Within rev-vdW-DF2//r2SCAN+rVV10, bis(acetylacetonato)dioxomolybdenum adsorbed on a full inhibitor layer of acetylacetone (enol) (bound by Hacac → C5H7O2* + ½ H2; 2.7 per nm²) on pristine W(110) (1.48 nm² cell) (remark: not checked against measurements) is found to have a molecular adsorption energy (negative if bound) of -0.75 eV.
Within r2SCAN+rVV10, HfCl4 adsorbed on a full inhibitor layer of methanethiol (bound by MeSH + OH* → CH3S* + H2O; 3.3 per nm²), less one molecule per cell, on a-HfO2 (6.7 OH/nm²) (1.19 nm² cell) (remark: not checked against measurements; one patch of a glass that a learned potential made) is found to have a molecular adsorption energy (negative if bound) of -1.58 eV.
Tricarbonyl(trimethylenemethane)ruthenium adsorbed on a full inhibitor layer of butanoic acid (bound by nPrCOOH → C4H7O2* + ½ H2; 6.1 per nm²), less one molecule per cell, on pristine Cu(111) (1.48 nm² cell) was studied in r2SCAN+rVV10 (remark: not checked against measurements), where its molecular adsorption energy (negative if bound) equals -0.49 eV.
Within r2SCAN+rVV10, tricarbonyl(trimethylenemethane)ruthenium adsorbed on a full inhibitor layer of phenol (bound by phenol → C6H5O* + ½ H2; 2.5 per nm²), less one molecule per cell, on pristine Ru(0001) (1.57 nm² cell) (remark: not checked against measurements) is found to have a molecular adsorption energy (negative if bound) of -4.00 eV.
Tetrakis(ethylmethylamido)hafnium adsorbed on F/TiN(111) (1 ML, adsorbed at the next-layer N sites) (0.93 nm² cell) was studied in rev-vdW-DF2//r2SCAN+rVV10 (remark: not checked against measurements; crowded by its periodic images), where its molecular adsorption energy (negative if bound) equals -0.83 eV.
Dicarbonyl(cyclopentadienyl)cobalt adsorbed on a full inhibitor layer of acetic acid (bound by AcOH + OH* → C2H3O2* + H2O; 0.7 per nm²) on methylated amorphous SiO2 (a model of SiOCH), with 2.8 Si-CH3 and 1.4 OH per nm² (1.45 nm² cell) was studied in HSE06-D3(BJ)//r2SCAN+rVV10 (remark: not checked against measurements; one patch of a glass that a learned potential made; the slab may have a lower form), where its molecular adsorption energy (negative if bound) equals -0.77 eV.
MoCl5 adsorbed on a full inhibitor layer of butanethiol (bound by BuSH → C4H9S* + ½ H2; 5.0 per nm²) on Mo(110), with half a layer of O in threefold hollows (2×1) (1.82 nm² cell) was studied in r2SCAN+rVV10 (remark: not checked against measurements; the adsorbed precursor is ionized, so this holds only at about one per cell), where its molecular adsorption energy (negative if bound) equals -1.64 eV.
Trimethylindium adsorbed on a full inhibitor layer of (dimethylamino)trimethylsilane (bound by SiMe3(NMe2) + H* → SiC3H9* + C2H7N; 2.7 per nm²), less one molecule per cell, on a-Al2O3 (7.2 OH/nm²) (1.11 nm² cell) was studied in HSE06-D3(BJ)//r2SCAN+rVV10 (remark: not checked against measurements; one patch of a glass that a learned potential made; the slab has a lower form), where its molecular adsorption energy (negative if bound) equals -1.35 eV.
Bis(ethylcyclopentadienyl)ruthenium adsorbed on a full inhibitor layer of butanethiol (bound by BuSH → C4H9S* + ½ H2; 7.0 per nm²) on pristine Rh(111) (0.99 nm² cell) was studied in r2SCAN+rVV10 (remark: not checked against measurements; r2SCAN+rVV10's magnetism here may be an artefact), where its molecular adsorption energy (negative if bound) equals -0.61 eV.
H2 adsorbed on β-Si3N4(0001) with 6.0 OH and 6.0 NH per nm², carrying the product of O-H* + Mo(NMe2)4 → O-Mo(NMe2)3* + HNMe2 (1.50 nm² cell) was studied in r2SCAN+rVV10 (remark: not checked against measurements; a bond of the adsorbed molecule is much longer than in the gas; the precursor's own reaction is doubtful; the slab has a lower form), where its molecular adsorption energy (negative if bound) equals -0.06 eV.
H2O adsorbed on a full inhibitor layer of ethanol (bound by EtOH → C2H5O* + ½ H2; 5.4 per nm²) on pristine Co(0001) (1.47 nm² cell) was studied in optB88-vdW//r2SCAN+rVV10 (remark: r2SCAN+rVV10 missed its lab check on layers' densities and losses; includes a rearrangement of the surface), where its molecular adsorption energy (negative if bound) equals 0.05 eV.
MoO2Cl2 adsorbed on a full inhibitor layer of aniline (bound by aniline + OH* → C6H6N* + H2O; 3.6 per nm²) on native cobalt oxide, modelled as wurtzite CoO(0001) with 5.7 bridging OH/nm² (1.40 nm² cell) was studied in optB88-vdW//r2SCAN+rVV10 (remark: not checked against measurements; includes a rearrangement of the surface; this method nearly closes the oxide's gap), where its molecular adsorption energy (negative if bound) equals -2.09 eV.
H2 adsorbed on amorphous MoO3 slab with 4.1 OH per nm², standing in for the native oxide on Mo, on which O-H* + MoF6 → O-MoF5* + HF has taken place (1.46 nm² cell) was studied in r2SCAN+rVV10 (remark: not checked against measurements; one patch of a glass that a learned potential made; the precursor's own reaction is doubtful), where its molecular adsorption energy (negative if bound) equals -0.08 eV.
MoCl5 adsorbed on a full inhibitor layer of butanethiol (bound by BuSH → C4H9S* + H*; 3.6 per nm²) on pristine Si–Co–Si trilayer-terminated CoSi2(111) (1.10 nm² cell) was studied in r2SCAN+rVV10 (remark: not checked against measurements; the adsorbed precursor is ionized, so this holds only at about one per cell), where its molecular adsorption energy (negative if bound) equals -1.80 eV.
Within optB88-vdW//r2SCAN+rVV10, tricarbonyl(trimethylenemethane)ruthenium adsorbed on a full inhibitor layer of butanethiol (bound by BuSH + NH2* → C4H9S* + NH3; 3.4 per nm²) on Si(100)-(2×1) with one Si–NH2 and one Si–H per dimer and all Si–NH2 sites along the same edge of the row (1.18 nm² cell) (remark: not checked against measurements) is found to have a molecular adsorption energy (negative if bound) of -0.61 eV.